* Pt3HfSe8 (space group C2/m, #12), isolated sheet, 1L: HSE12s+SOC (remark: doubtful: this k-mesh is coarse for a metal) ionization potential 5.69 eV
* B3N2As(100) surface (space group I-4m2, #119), 8.5 Å slab: PBEsol+D3(BJ) (remark: doubtful) work function 4.07 eV